Simulation summary

## Al2O3, O primary knock-on atom (PKA), corundum structure, bonded to 4 Al, 190-atom cell at 0 K, kicked about 3° off the line of one of its bonds, away from that neighbour, 45° from pointing at a bonded neighbour, 60° from the c axis, on a line that passes 1.0 Å from the O atom 4.5 Å ahead, one trajectory after a recoil of 35.7 eV
r2SCAN molecular dynamics results
distance between the recoiling atom and its original site 314.44 fs into the recoil: 4.93 Å

## HfO2, recoiling O atom, monoclinic baddeleyite structure, axes a < b < c, β = 99°, bonded to 4 Hf, 192-atom cell at 0 K, kicked about 3° off the line of one of its bonds, towards that neighbour, 3° from pointing at a bonded neighbour, 53° from the c axis, on a line that passes 0.1 Å from the Hf atom 2.1 Å ahead, one trajectory after a recoil of 35.7 eV
r2SCAN molecular dynamics results
remark: the pseudopotentials are a few % off in the closest collision
distance between the recoiling atom and its original site 2.71 fs into the recoil: 0.55 Å
distance between the recoiling atom and its original site 3.81 fs into the recoil: 0.75 Å
distance between the recoiling atom and its original site 5.58 fs into the recoil: 0.96 Å
distance between the recoiling atom and its original site 8.49 fs into the recoil: 0.80 Å
distance between the recoiling atom and its original site 12.57 fs into the recoil: 0.25 Å
distance between the recoiling atom and its original site 18.44 fs into the recoil: 0.91 Å

## Ge in Fd-3m, #227, Ge primary knock-on atom (PKA), bonded to 4 Ge, 144-atom cell at 0 K, kicked about 3° off [110], 37° from pointing at a bonded neighbour, on a line that passes 0.2 Å from the Ge atom 4.0 Å ahead, one trajectory after a recoil of 32.6 eV
r2SCAN molecular dynamics results
distance between the recoiling atom and its original site 59.76 fs into the recoil: 3.80 Å
distance between the recoiling atom and its original site 88.85 fs into the recoil: 5.10 Å
distance between the recoiling atom and its original site 135.23 fs into the recoil: 5.85 Å
distance between the recoiling atom and its original site 197.81 fs into the recoil: 5.70 Å
distance between the recoiling atom and its original site 296.34 fs into the recoil: 6.15 Å
distance between the recoiling atom and its original site 448.29 fs into the recoil: 6.92 Å

## Si3N4, N primary knock-on atom (PKA), β-Si3N4 structure, off the threefold axes, bonded to 3 Si, 182-atom cell at 0 K, kicked about 3° off [0001], 34° from pointing at a bonded neighbour, on a line that passes 0.1 Å from the N atom 2.9 Å ahead, one trajectory after a recoil of 20.6 eV
r2SCAN molecular dynamics results
distance between the recoiling atom and its original site 26.78 fs into the recoil: 1.94 Å
distance between the recoiling atom and its original site 40.1 fs into the recoil: 1.75 Å
distance between the recoiling atom and its original site 57.73 fs into the recoil: 1.75 Å
distance between the recoiling atom and its original site 88.48 fs into the recoil: 1.96 Å
distance between the recoiling atom and its original site 130.59 fs into the recoil: 1.72 Å
distance between the recoiling atom and its original site 196.66 fs into the recoil: 1.32 Å

## AlN in P63mc, #186, N primary knock-on atom (PKA), wurtzite structure, bonded to 4 Al, 192-atom cell at 0 K, kicked about 3° off the line of one of its bonds, towards that neighbour, 3° from pointing at a bonded neighbour, 71° from the c axis, on a line that passes 0.1 Å from the Al atom 1.9 Å ahead, one trajectory after a recoil of 39.1 eV
r2SCAN molecular dynamics results
distance between the recoiling atom and its original site 26.35 fs into the recoil: 1.01 Å
distance between the recoiling atom and its original site 40.26 fs into the recoil: 1.76 Å
distance between the recoiling atom and its original site 58.84 fs into the recoil: 1.29 Å
distance between the recoiling atom and its original site 87.05 fs into the recoil: 0.26 Å
distance between the recoiling atom and its original site 132.45 fs into the recoil: 0.53 Å
distance between the recoiling atom and its original site 194.77 fs into the recoil: 0.72 Å

## SiGe in F-43m, recoiling Si atom, bonded to 4 Ge, 144-atom cell at 0 K, kicked about 3° off [111], 3° from pointing at a bonded neighbour, on a line that passes 0.1 Å from the Ge atom 2.4 Å ahead, one trajectory after a recoil of 15.7 eV
r2SCAN molecular dynamics results
distance between the recoiling atom and its original site 37.57 fs into the recoil: 0.35 Å
distance between the recoiling atom and its original site 55.49 fs into the recoil: 1.15 Å
distance between the recoiling atom and its original site 84.36 fs into the recoil: 2.24 Å
distance between the recoiling atom and its original site 123.77 fs into the recoil: 2.32 Å
distance between the recoiling atom and its original site 185.4 fs into the recoil: 0.09 Å
distance between the recoiling atom and its original site 278.72 fs into the recoil: 2.44 Å

## MgO in Fm-3m, #225, Mg primary knock-on atom (PKA), bonded to 6 O, 184-atom cell at 0 K, kicked about 3° off [110], 43° from pointing at a bonded neighbour, on a line that passes 0.1 Å from the Mg atom 3.0 Å ahead, one trajectory after a recoil of 35.7 eV
r2SCAN molecular dynamics results
distance between the recoiling atom and its original site 34.86 fs into the recoil: 2.04 Å
distance between the recoiling atom and its original site 52.02 fs into the recoil: 1.87 Å

## GaAs in F-43m, #216, As primary knock-on atom (PKA), bonded to 4 Ga, 144-atom cell at 0 K, kicked along [0.75 0.4 1], 54° from pointing at a bonded neighbour, on a line that passes 1.3 Å from the As atom 3.8 Å ahead, one trajectory after a recoil of 14.3 eV
r2SCAN molecular dynamics results
distance between the recoiling atom and its original site 6.74 fs into the recoil: 0.41 Å
distance between the recoiling atom and its original site 8.64 fs into the recoil: 0.52 Å
distance between the recoiling atom and its original site 12.54 fs into the recoil: 0.74 Å
distance between the recoiling atom and its original site 18.65 fs into the recoil: 1.07 Å
distance between the recoiling atom and its original site 27.3 fs into the recoil: 1.52 Å
distance between the recoiling atom and its original site 41.61 fs into the recoil: 2.17 Å